- amorphous Ga-Zn oxide (Ga:Zn = 5:1), Ga atom (neighbours O at 1.85, 1.92, 1.92, 1.94 and 2.02 Å; nearest metal Ga at 2.88 Å; 4.95 Å from the defect) at an O vacancy with one H 2.3 Å away (charge 0; as H on metal; the missing O was bonded to 3 Ga; the metals nearest to the vacant site are Ga at 1.8 Å, Ga at 2.0 Å, Ga at 2.2 Å, Ga at 3.1 Å and Zn at 3.4 Å): r2SCAN meta-GGA (remark: not checked against measurements; a learned potential made the glass; this method's Ga and In couplings were 30 to 70% too small in two measured radicals; the isotropic part lacks core polarization; this form is never the stable one in HSE06) A_iso(⁶⁹Ga) 67.7 MHz, ⁶⁹Ga hyperfine tensor principal component with the smallest absolute value 65.7 MHz, intermediate-magnitude ⁶⁹Ga A-tensor principal component 65.9 MHz, principal ⁶⁹Ga hyperfine coupling constant of largest magnitude 71.4 MHz